TiMoAl₄ in F222, No. 22 was studied in LDA, where its density of states within about 0.2 eV of the Fermi energy equals 1.154 states/eV per atom and its max. atomic spin moment ms equals 0.000 Bohr magnetons.

TaC (tantalum monocarbide) in P6₃/mmc, No. 194 was studied in PBEsol, where its density of states within about 0.2 eV of the Fermi energy equals 0.415 states/eV per atom.

Within PBE, TaMoTe₄ in P6̄m2, No. 187 is found to have a density of states within about 0.2 eV of the Fermi energy of 0.525 states/eV per atom.

B4N3As in P3m1 was studied in PBEsol, where its density of states within about 0.2 eV of the Fermi energy equals 0.194 states/eV per atom.

Within PBEsol, NiCuAl₄ in P4/mmm, No. 123 is found to have a density of states within about 0.2 eV of the Fermi energy of 0.365 states/eV per atom.

Within r2SCAN, vanadium(IV) oxide(R) is found to have a density of states within about 0.2 eV of the Fermi energy of 0.461 states/eV per atom, a spin polarization ratio near the Fermi energy of 100 % and a max. atomic spin moment ms of 1.129 Bohr magnetons.

Within PBEsol, Pb₂RuZrO₆ in I4/m, No. 87 is found to have a density of states within about 0.2 eV of the Fermi energy of 0.297 states/eV per atom, a spin polarization ratio near the Fermi energy of -83.33 % and a max. atomic spin moment ms of 1.353 Bohr magnetons.

MgAu in Pm3̄m, No. 221 (same cell size and shape as LiAu) was studied in PBE, where its density of states within about 0.2 eV of the Fermi energy equals 0.244 states/eV per atom.

Within r2SCAN, B2 MgTl in Pm3̄m, No. 221 is found to have a density of states within about 0.2 eV of the Fermi energy of 0.341 states/eV per atom and a mean Fermi velocity ⟨vF⟩ of 14.54 10⁵ m/s.

Within AM05, CsCl-type ruthenium monoaluminide (-1.5% biaxial strain parallel to (111)) is found to have a density of states within about 0.2 eV of the Fermi energy of 0.751 states/eV per atom, a mean Fermi velocity ⟨vF⟩ of 5.804 10⁵ m/s, a total energy per atom referenced to zero strain of 8.528 meV per atom and an average in-plane normal stress (+ tensile, − compressive) of -7.209 GPa.

Within PBE, LaTiO₃ (lanthanum titanium trioxide) in Pm3̄m, No. 221 (same cell size and shape as LaCoO₃) is found to have a density of states within about 0.2 eV of the Fermi energy of 0.363 states/eV per atom.

Within PBE+D3(BJ), Ag₂PbPAs in P4mm, No. 99 (remark: doubtful) is found to have a density of states within about 0.2 eV of the Fermi energy of 0.430 states/eV per atom.

Within PBEsol, Ru₂PtCoSi₄ in Pm, No. 6 is found to have a density of states within about 0.2 eV of the Fermi energy of 0.357 states/eV per atom, a spin polarization ratio near the Fermi energy of -22.89 % and a max. atomic spin moment ms of 0.425 Bohr magnetons.

K₂VBiO₆ in P4/mmm, No. 123 (under 4 GPa) was studied in WC (remark: doubtful), where its density of states within about 0.2 eV of the Fermi energy equals 0.325 states/eV per atom.

Within LDA (VWN), V4CN3 in Cmmm (on the lattice of Nb4CN3) is found to have a density of states within about 0.2 eV of the Fermi energy of 0.982 states/eV per atom and a max. atomic spin moment ms of 0.000 Bohr magnetons.

Within vdW-DF-cx, Fe₂RuNi in R3̄m, No. 166 is found to have a density of states within about 0.2 eV of the Fermi energy of 1.196 states/eV per atom, a mean Fermi velocity ⟨vF⟩ of 2.890 10⁵ m/s, a spin polarization ratio near the Fermi energy of -17.20 % and a max. atomic spin moment ms of 2.091 Bohr magnetons.

Within PBEsol+SOC, SrZrZn₄Sb₄ in P2/m, No. 10 (+3% biaxial strain parallel to (001)) is found to have a density of states within about 0.2 eV of the Fermi energy of 0.520 states/eV per atom.

Within r2SCAN, ZrMoC₂ in P4/mmm, No. 123 (-1.5% biaxial strain parallel to (001)) is found to have a density of states within about 0.2 eV of the Fermi energy of 0.402 states/eV per atom, a mean Fermi velocity ⟨vF⟩ of 6.569 10⁵ m/s and an average in-plane normal stress (+ tensile, − compressive) of -10.51 GPa.

Within PBE, CuAlO₂ (copper(I) aluminate) in P4mm, No. 99 is found to have a density of states within about 0.2 eV of the Fermi energy of 0.320 states/eV per atom and a mean Fermi velocity ⟨vF⟩ of 1.598 10⁵ m/s.

Within PBEsol, Co (cobalt metal) in Fd3̄m, No. 227 is found to have a density of states within about 0.2 eV of the Fermi energy of 1.211 states/eV per atom, a spin polarization ratio near the Fermi energy of -70.79 %, a Voigt–Reuss–Hill shear modulus of 92.22 GPa, a Young's modulus (Voigt–Reuss–Hill average) of 243.0 GPa, a max. atomic spin moment ms of 1.763 Bohr magnetons and a total energy relative to the hexagonal close-packed (A3) phase of 227.9 meV per atom. Experimentally, Co (P63/mmc) has a shear modulus of 79.3 GPa. Experimentally, Co (hcp, P63/mmc) has a Young's modulus of 200 GPa. Experimentally, Co (phase not stated) has an ordered moment of 1.71 μB (for Co, spin moment, 3d plus 4s, neutron diffraction).

CaRu₂PAs in I4mm, No. 107 was studied in LDA, where its density of states within about 0.2 eV of the Fermi energy equals 0.289 states/eV per atom.

Within RPBE, PtPdNi₂Si₄ in Pm, No. 6 is found to have a density of states within about 0.2 eV of the Fermi energy of 0.312 states/eV per atom.

TiPdSi₂ in Pmn2₁, No. 31 was studied in TPSS, where its density of states within about 0.2 eV of the Fermi energy equals 0.424 states/eV per atom.

A sheet of Ge2SSe3 was studied in PBE, where its density of states within about 0.2 eV of the Fermi energy equals 0.226 states/eV per atom.